DFT results

BaIrGaO6 in P312 by PBEsol (remark: without LO-TO splitting) -> highest phonon wavenumber at q = 0 (without LO–TO splitting) 728 cm⁻¹
HfIrSn in F-43m, (110) surface plane, 4.5 Å thick by HSE06 -> workfunction 4.3 eV
Li2BaSiTe4 in I-42m, neutral Li_Si center, 32-atom host supercell, chemical potentials taken from the elemental phases by PBEsol (remark: doubtful) -> defect formation enthalpy ΔH_f 1.6 eV
K2NiF4-type Rb2NiF4, neutral V_Ni center, 28-atom host supercell, chemical potentials taken from the elemental phases by HSE06 (remark: doubtful: it includes the strain energy of another functional's geometry) -> defect formation enthalpy ΔH_f 6.5 eV
MgZrRh in Pnma by PBEsol -> formation enthalpy -0.5 eV/atom
Ti2VPd8 in C2/m, (001) surface, 11.9 Å film by PBEsol -> average nearest-neighbor distance 2.593 angstrom, film thickness t from the outermost nuclear positions 10.98 angstrom, minimum distance between any two atoms 2.487 angstrom
TaPt2Ni in Pmmn, (100) surface plane, 11.0 Å thick by BLYP -> D(E) averaged from about 0.2 eV below to about 0.2 eV above E_F 0.499 states/eV per atom
HfTaNb in I4mm by PET-MAD-S 1.6 (machine-learned potential) -> frequency of the lowest Γ-point optical mode (negative values denote imaginary frequencies) 111.5 cm⁻¹
TiCo3 in R-3m, (0001) surface plane, 18.4 Å thick by MEAM (force field) -> surface formation energy 2.4 J/m^2
Ti3Cu2 in I4/mmm, (110) surface, 6.5 Å film by r²SCAN -> surface formation energy 1.9 J/m^2
Ru6TaMo5Ni4 in Fmm2 by r²SCAN -> V/N 14 Å³/atom
TiAu2Zn2 in Cmcm by PET-MAD-S 1.6 (machine-learned potential) -> V/N 16 Å³/atom
Na4InBr5, (100) film, ~14 Å thick ({310} of the parent cubic lattice), outermost Na replaced by Li by HSE06 -> computed direct gap E_g,dir 3.038 eV
Cu3ScIn2O6 in C2/m by PBEsol -> formation enthalpy -1.6 eV/atom
LaY3O6 in R3, neutral V_La center, 70-atom host supercell, chemical potentials taken from the elemental phases by PBEsol -> defect formation enthalpy ΔH_f 12.4 eV
In2SSe2 in C2/m, sheet, 2 ML by r²SCAN+D3(BJ) -> hole effective mass m_h* harmonically averaged over directions 0.337 m_e